Calculated properties

α-aluminum(III) oxide, Ca on the Al site neighboring N on the O site (CaAl–NO), in its lowest form at each charge by r2SCAN (remark: the pair may not be bound; not checked against measurements) => lowest eigenvalue of the elastic dipole tensor in charge state -2, with the Fermi level at the VBM (positive for lattice expansion) 10.0 eV, intermediate principal value of the force dipole tensor (elastic dipole, positive for dilation of the crystal) in the -2 charge state, E_F at the valence band top 35.8 eV, largest principal elastic dipole component, q = -2, Fermi level referenced to and set at the VBM (positive sign for lattice dilation) 36.7 eV
bixbyite yttrium sesquioxide, Al on the Y site neighboring the O self-interstitial (Al_Y–O_i), charge +1, spin 1/2, on the Y site with 6 O at a mean 2.28 Å, about C1 symmetry, nucleus: Al with 5 O at 1.82 to 2.09 Å, part of the defect, 3.03 Å from the atom with the most spin by HSE06 (remark: this charge is never the stable one; the isotropic part lacks core polarization) => smallest-magnitude principal value of the ²⁷Al hyperfine tensor -4.03 MHz, aluminum-27 A-tensor principal value ranked second by magnitude -5.09 MHz, ²⁷Al principal hyperfine constant A_ii (largest in magnitude) -5.62 MHz
transition state of the gas-phase abstraction Mo((CH3)3CN)2Cl2 + SiCl3 → Mo((CH3)3CN)2Cl + SiCl4, doublet path by ωB97X-D3(BJ) => modulus of the imaginary frequency ω‡ 35 cm⁻¹, internuclear distance R(Mo–Si) of the additional bond between the two reactant fragments 2.78 Å, Mo–Si Mayer BO (additional inter-reactant bond) 0.43, Hirshfeld charge of the first reactant fragment 0.05 e, fragment spin population of reactant 1 0.54
gas-phase dissociative ionization e⁻ + SnCl2(NHMe2) → SnCl(NHMe2)⁺ + Cl + 2 e⁻ by CCSD(T)//ωB97X-D3(BJ) (remark: not checked against measurements) => E_th (thermochemical, 0 K) 10.15 eV
reactant complex of the gas-phase reaction Ru(dmpd)2 + C6H5OH → Ru(OC6H5)(dmpd) + Hdmpd, singlet; second reactant: a molecular model of a phenolic hydroxyl; surface modeled: an oxidised carbon mask, or a resist; Hdmpd: 2,4-dimethyl-1,3-pentadiene, dmpd: 2,4-dimethylpentadienyl by ωB97X-D3(BJ) => entropy with respect to the infinitely separated reactants (298 K, 1 bar) -165.3 J/(mol K), Hirshfeld charge of the first reactant fragment 0.07 e
amorphous oxide with a metal composition of In:Ga:Zn = 1:3:6, O atom (bonded to 1 In, 1 Ga and 1 Zn; 2.95 Å from the defect) at an O vacancy (charge 0; the missing O was bonded to 1 Ga and 3 Zn; nearest metals Zn at 1.5 Å, Ga at 1.6 Å, Zn at 2.0 Å, Zn at 2.7 Å and Zn at 3.5 Å) by HSE06 on r2SCAN geometries (remark: such values missed their lab check; a learned potential made the glass) => NQCC C_Q for ¹⁷O 5.73 MHz
substitutional Cl on the O site in amorphous In-Ga-O (In:Ga = 1:5), mean over sites by r2SCAN (remark: a learned potential made the glass; not checked against measurements; some of its traps are shallow in r2SCAN, and may ionise in a larger cell) => trap depth E_c − E_t (1+/1-) -0.74 eV
Ge(110), with one H on each top Ge atom, etch step Br2(g) → Br (held as an anion, near the surface but with no covalent bond to it) + Br (on the site's own Ge and its neighbour Ge), with the surface's Ge-Ge parted (the first reaction of Br2 near the Ge-Ge back bond of (*Ge)(*GeH)2GeBr), 1.36 nm² cell by HSE06-D3(BJ)//r2SCAN+rVV10 with a ωB97M-V cluster correction (remark: not checked against measurements) => binding energy of the reactant on the surface before reaction (negative if bound) -0.30 eV, reaction energy relative to the separated reactants 0.59 eV
Cu (copper) (Fm-3m, No. 225), random substitution of copper by cobalt, 12.0 per 100 lattice sites, begun with parallel moments by PBEsol (remark: from only two cells) => approximate Cu share of the projected DOS at the Fermi level 44 %, approximate Co share of the projected DOS at the Fermi level 56 %
wurtzite BeO (P63mc), interstitial Ta, with the pure elements as reservoirs by HSE06 (remark: a lower state may be missing; not converged with the cell's size; a hybrid suits this metal reservoir poorly; not checked against measurements) => formation energy at the VBM for charge state -2 29.96 eV, formation energy at the VBM for charge state -3 38.49 eV, formation energy at the VBM for charge state -5 56.68 eV
SrF2 in its bulk form (Fm-3m), etch reaction SrF2(s) + 2 HBr(g) → SrBr2(g) + 2 HF(g) by rev-vdW-DF2//r2SCAN+rVV10 (remark: only r2SCAN+rVV10 has a lab check's verdict) => ΔE_overall per atom removed 3.64 eV
HfB2 (P6/mmm), Na on Hf's site by RPBE on r2SCAN geometries (remark: not checked against measurements; may not be converged with the cell's size) => defect formation energy of dissolved Na, chemical potentials fixed by bulk Na and bulk Hf 3.96 eV
SiH3Cl* dissociation into SiH2Cl* and H* on Si-terminated CoSi2(111) with 9.9 preadsorbed Cl atoms per nm², 1.12 nm² cell by harmonic transition-state theory on optB88-vdW//rev-vdW-DF2 (remark: the same calculation in rev-vdW-DF2 missed its lab check on clean surfaces' barriers; the layer has a lower arrangement that the search missed; the surface itself rearranges; the layer rearranges into a higher form than its reference, and a lower one may exist; may include a further rebuilding of the surface; DFT didn't follow the whole path) => log10 γ (reaction probability per gas-phase collision with the surface, no blocking by the layer, 300 °C) -13.0
HfZrO4 (Pc), Rh on Hf's site, net spin 1 μB at charge -4 and 0 μB at charge -5, in a metastable form at charge -4 by HISS (remark: it has rearranged away from the named sites; one charge is never the lowest (negative U); such values missed their lab check) => relaxation energy in charge state -4, from the equilibrium geometry of charge state -5 1.22 eV, S (q = -4, from the q = -5 geometry) 39, effective phonon energy ħΩ in charge state -4, along the -4/-5 configuration coordinate 26 meV, relaxation energy in charge state -5, from the equilibrium geometry of charge state -4 1.37 eV, S (q = -5, from the q = -4 geometry) 41, effective phonon energy ħΩ in charge state -5, along the -4/-5 configuration coordinate 29 meV
amorphous oxide with a metal composition of In:Ga:Zn = 2:3:1, Ga atom (bonded to 4 O; 3.29 Å from the defect) at an O vacancy (charge +2; the missing O was bonded to 2 In and 2 Ga; nearest metals Ga at 2.2 Å, In at 2.4 Å, In at 2.5 Å, Ga at 3.0 Å and Ga at 3.3 Å) by r2SCAN (remark: such values missed their lab check; a learned potential made the glass) => C_Q (e²qQ/h) of ⁷¹Ga 21.5 MHz, η (EFG) 0.43
bare TiN(111), ending in Ti, surface Ti atom (bonded to 3 N, and to O of the adsorbate; level with the adsorbate-free surface's top heavy atom; one of 6 alike) beside reacted RuO4 (split into Ru (on Ti) and 4 × O (on Ti)), coverage 1.08 per nm² by r2SCAN on r2SCAN+rVV10 geometries (remark: other products may be lower) => Bader charge on Ti in the ground state 1.36 e, QTAIM charge of Ti in the presence of the core hole, including the hole's charge 0.98 e, full span of initial-state Ti 2p3/2 XPS shifts within the set of like atoms (highest − lowest) 0.19 eV
PtSSe/HfS2 heterobilayer (PtSSe on top, ordered S-Pt-Se from the bottom) under interlayer sliding from AbC AbC to AbC BcA stacking, sites lettered from the bottom, anions in capitals, strained to a common lattice by LDA (remark: not checked against measurements) => peak interlayer shear stress out of AbC AbC stacking 863 MPa
amorphous HfO2 between Ti3AlC(001) electrodes, Ti atom (bonded to 1 O at 2.08 Å, 1 C at 2.10 Å and 4 Al at 2.73 to 3.08 Å; bonded to the added O; 1.8 Å into the electrode from the electrode's outer plane) at O on C's site (2.0 Å into the electrode from the electrode's outer plane) in a stack by LAK ΔSCF on r2SCAN geometries (remark: atoms' shifts narrowly missed their lab check; one small model of the interface; the stack's own moments are left out) => Ti 2p core-level shift relative to the same atom in the defect-free structure 0.06 eV
ScF3(100) at its sixfold site, reaction Sc* + 3 F* + HNMe2(g) → Sc vacancy + ScF2(NMe2)(g) + HF(g) at a top Sc atom (originally bonded to 6 F), 1.62 nm² cell by rev-vdW-DF2//r2SCAN+rVV10 (remark: r2SCAN+rVV10 missed its lab check on which materials etch; includes a rearrangement of the surface; the vacancy's form may be peculiar to r2SCAN+rVV10) => ΔE_overall per atom removed 5.50 eV
HfO2 + 6.25 at.% Ba (cation basis), orthorhombic Pbca, antipolar, with 3.12% of O sites empty to balance the dopant charge, clamped to the polar phase's (001) plane at +2% biaxial strain, in its own lowest orientation, one quasi-random Hf30Ba2O62 cell by r2SCAN (remark: not checked against measurements) => computed electronic band gap (counting any defect levels) 4.6 eV
interstitial O2 in an amorphous In–Ga–Zn oxide with atomic ratio In:Ga:Zn = 1:1:2, charge -1, as a superoxide ion, with O bonded to Ga at 2.10 Å, In at 2.38 Å, and O bonded to Zn at 2.06 Å by r2SCAN (remark: a learned potential made the glass) => oxygen–oxygen bond length 1.315 Å, highest defect-mode frequency in the harmonic, fixed-host approximation 1200 cm⁻¹, average net Bader charge on that O -0.41 e
gas-phase protolysis of the titanium complex Ti(CH3CH(CH3)O)4 by HCl to give Ti(CH3CH(CH3)O)3Cl + CH3CH(CH3)OH by ωB97X-D3(BJ) => r_Ti–Cl (new bond in product 1) 2.25 Å, Mayer bond order of the new Ti-Cl bond in the first product 1.00, Hirshfeld charge q(Ti) in the first product 0.55 e, new H–O bond length in the second product 0.96 Å, second-product Mayer bond order for the newly created H–O bond 0.98
cleavage of the Si–O bond by HF in water for the SiF3-OSi(OH)3 cluster model of SiO2, 6 further explicit waters, etchant at 1 mol/L, associative path by LC-ωPBE-D3(BJ)/SMD//B3LYP-D4 (remark: this method missed its lab check) => largest free energy barrier at 25 °C measured from the reactants or any preceding minimum 29.7 kJ/mol, log10(k_Eyring/s⁻¹) per bond at 25 °C with 1 mol/L etchant 7.6
amorphous oxide with a metal composition of In:Ga:Zn = 10:1:1, O atom (neighbours Ga at 1.84 Å (which has 4 O), Zn at 2.07 Å (5 O), In at 2.14 Å (5 O)), defect-free, quenched sample 5, 1 eV broadening, energy scale calibrated to ZnO's measured peak by LAK with a full core hole on r2SCAN geometries (remark: such values missed their lab check; a learned potential made the glass) => photon energy at which the O K-edge absorption cross section first reaches 0.25 Mb 531.76 eV, normalized first moment of the O K-edge XAS spectrum over 528–548 eV 538.38 eV, E_peak (O K-edge XAS, peak 1 of 3) 534.6 eV, O K-edge XAS peak position (peak 2 of 3) 537.1 eV, O K-edge XAS peak energy E_peak (3rd of 3) 544.7 eV